First-principles data

compound	symmetry	theory	remark	formation energy from the elements [eV per atom]
Mg3ZnGe2O8	R-3m	GAM	doubtful: it includes the strain energy of another functional's geometry	-1.86
Co5PtNi2	Cm	HSE	doubtful: it includes the strain energy of another functional's geometry	-0.18
Mn2Ni4Au2N	I4/mmm	OFR2	not the ground state; doubtful: it includes the strain energy of another functional's geometry	-0.14
BaSrPt2Ga2	P-3m1	optB88-vdW	doubtful: it includes the strain energy of another functional's geometry	-0.85
La2Pd5Pt7Sb2	Fmm2	r²SCAN	-	-0.56
Ga2Al6As6BiSb	Cm	OFR2	doubtful: it includes the strain energy of another functional's geometry	-0.34
Mg3Y3Pt2Al	P-62m	HSE	doubtful: it includes the strain energy of another functional's geometry	-0.77
Ca4MgIn3	R-3m	PBEsol+D3(BJ)	doubtful: it includes the strain energy of another functional's geometry	-0.44
Ta2Ni3Zn	P6_3/mmc	SevenNet-0 (machine-learned potential)	-	-0.22
ZrInSb2	Amm2	HSE	doubtful: it includes the strain energy of another functional's geometry	-0.43
WAgCu	I4mm	SevenNet-l3i5 (machine-learned potential)	-	0.48
Ge3S2I2	C2/m	r²SCAN	doubtful: it includes the strain energy of another functional's geometry	-0.28
InAl2Ga3PAs5	Cm	PET-OMat-S (machine-learned potential)	-	-0.37
Ca4Ru4B3C	I4mm	GGA-PBEsol	-	-0.21
InGa6PN3Sb3	Cm	r²SCAN	-	-0.05
Sn3Ge4Se2Te5	Cm	r²SCAN	-	-0.15
Pt7Au2	P-31m	vdW-DF-C09	doubtful: it includes the strain energy of another functional's geometry	0.06
Pb4STeSe2	P2_1/m	GGA-PBEsol	-	-0.48
Ti2SnPtSe8	C2/m	rev-vdW-DF2	doubtful: it includes the strain energy of another functional's geometry	-0.65
ZnCd4Se2Te3	Cm	PET-OMat-S (machine-learned potential)	-	-0.51
Ti3Pt3Ge2Si	P-62m	HSE	doubtful: it includes the strain energy of another functional's geometry	-0.94
ScHf2N3	P-3m1	mBEEF	doubtful: it includes the strain energy of another functional's geometry	-1.96
Y3Pt2Si3	Cmcm	HSE	doubtful: it includes the strain energy of another functional's geometry	-1.27
Ta2W2C3Si	C2/m	HSE	doubtful: it includes the strain energy of another functional's geometry	-0.04